Simulation summary

Within GFN1-xTB (tight binding), GeSi5C5Sn (P3m1, no. 156) is found to have an elastic constant C33 of 340.5 GPa and an elastic constant C44 of 67.52 GPa.
Within r2SCAN, the (110) surface of MgCu (P4mm) (4.4 Å film) is found to have a work function of 3.71 eV.
Within PBEsol, neutral As(Al) (site 3 of 5) in Al5GaAs4Sb2 (P1, no. 1) (24 atoms/cell) is found to have a mean outward shift of the defect site's first shell of neighbours of 0.115 Å and a largest shift of a host atom of 0.125 Å.
Within AM05, TiHfN2 (P4/mmm, no. 123) is found to have a density of states within about 0.4 eV of the Fermi level of 0.399 states/eV per atom.